Simulation summary

| formula | symmetry | case | method | result |
|---|---|---|---|---|
| BiPtY | F4̄3m | uniaxial strain ε = +2% along [111] | optB88-vdW | lowest optical phonon at the zone centre (negative if imaginary) 107.7 cm⁻¹ |
| CuAlO2 | R3m | - | SevenNet-l3i5 (machine-learned potential) | lowest optical phonon at the zone centre (negative if imaginary) 96.97 cm⁻¹ |
| LaSO | Cmce | uniaxial strain ε = -0.75% along [100] | MACE-MPA-0 (machine-learned potential) | lowest optical phonon at the zone centre (negative if imaginary) 105.4 cm⁻¹ |
| InGaSb2 | P3m1 | - | PBE | lowest optical phonon at the zone centre (negative if imaginary) 32.81 cm⁻¹ |
| B₆N₅As | R32 | - | GFN1-xTB (tight binding) | lowest optical phonon at the zone centre (negative if imaginary) -208.6 cm⁻¹ |
| ordered InP₀.₅Sb₀.₅ | P4̄m2 | +1.2% shear, axes [100] and [001] | LDA | lowest optical phonon at the zone centre (negative if imaginary) 48.18 cm⁻¹ |
| ordered GaSe₀.₅S₀.₅ | P3̄m1 | - | PBE+D3(BJ) | lowest optical phonon at the zone centre (negative if imaginary) 23.61 cm⁻¹ |
| ZrCe₂O₆ | P3̄m1 | biaxially strained by -0.8% in the (0001) plane | PBE | lowest optical phonon at the zone centre (negative if imaginary) 62.08 cm⁻¹; mean electronic relative permittivity 7.334; long-wavelength refractive index (mean over directions) 2.708 |
| In3GaSe4 | P3m1 | -3% biaxial strain in the (0001) plane, other dimensions held | PET-OMat-S+D3(BJ) (machine-learned potential) | lowest optical phonon at the zone centre (negative if imaginary) 19.68 cm⁻¹ |
| AlRuBi₂O₆ | R3̄ | - | SevenNet-l3i5 (machine-learned potential) | lowest optical phonon at the zone centre (negative if imaginary) 79.45 cm⁻¹ |
| Al2O3 | R3m | - | SevenNet-l3i5 (machine-learned potential) | lowest optical phonon at the zone centre (negative if imaginary) 215.7 cm⁻¹ |
| GaMnPt₂ | Fm3̄m | - | PBEsol | lowest optical phonon at the zone centre (negative if imaginary) 76.35 cm⁻¹ |
| Ga₂ScLaO₆ | I4̄2m | - | SevenNet-l3i5 (machine-learned potential) | lowest optical phonon at the zone centre (negative if imaginary) -230.7 cm⁻¹ |
| AuIn₂Sb₃ | Imm2 | - | r2SCAN | lowest optical phonon at the zone centre (negative if imaginary) 31.64 cm⁻¹ |
| TaSiC₂ | P3m1 | - | PET-MAD-S 1.6 (machine-learned potential) | lowest optical phonon at the zone centre (negative if imaginary) 87.30 cm⁻¹ |
| PtS₂ | - | freestanding sheet | LDA | lowest optical phonon at the zone centre (negative if imaginary) 298.6 cm⁻¹ |